Computed values

LaB6 (lanthanum hexaboride) in Pm-3m, No. 221, at 6 GPa
functional: LDA
lowest zone-center optical phonon frequency (negative if imaginary): 203.4 cm^-1

SnSiC2 in P3m1, No. 156, +1.2% biaxial strain in the (0001) plane
functional: RPBE
electron effective mass m*: 0.39 mₑ

Al5P4As in I-4m2
functional: PBE+D3
remark: doubtful: it includes the strain energy of another functional's geometry
heat of formation: -0.6 eV atom⁻¹

TaW in Cmmm, +2.4% biaxial strain in the (001) plane, other dimensions held
functional: rev-vdW-DF2
lowest zone-center optical phonon frequency (negative if imaginary): 135.3 cm^-1